Computed values

Mo3V3Ge2Si [P-62m]
functional: DFT-LDA
theoretical band-gap energy: 0.0 eV

PbRh2Y2Si [Imma]
functional: HSE03
theoretical band-gap energy: 0.0 eV

HgPdZr4 [P4/mmm]
functional: HSE06 hybrid DFT
theoretical band-gap energy: 0.0 eV

Rh7Ti [Fm-3m], (001) biaxial strain, ε = +2%
functional: HSE06 hybrid DFT
theoretical band-gap energy: 0.0 eV

Sn2AuNi2 [P3m1], pressurized to 9 GPa
functional: HSE06 hybrid DFT
theoretical band-gap energy: 0.0 eV

TlMg [Pm-3m], with the lattice vectors of LiTl
functional: DFT (PBEsol)
theoretical band-gap energy: 0.0 eV

Ru2SrGeAs [I4mm]
functional: r²SCAN+SOC
theoretical band-gap energy: 0.0 eV

ordered InP0.2As0.8 [I-4m2], (001) biaxial strain, ε = +1.2%
functional: DFT-LDA
theoretical band-gap energy: 0.0 eV

Al7Ba2Ge [P-4m2]
functional: DFT (PBEsol)
theoretical band-gap energy: 0.0 eV

half-Heusler NiZrGe [F-43m], (001) biaxial strain, ε = +1.5%
functional: GW (G₀W₀@HSE06)
theoretical band-gap energy: 1.2 eV

InLaSe2 [Amm2], with the lattice vectors of LaInTe2
functional: r2SCAN meta-GGA
theoretical band-gap energy: 0.3 eV

TiAgCuFr2S4 [C222], [010] axis strained uniaxially by +2%
functional: TPSS
theoretical band-gap energy: 1.6 eV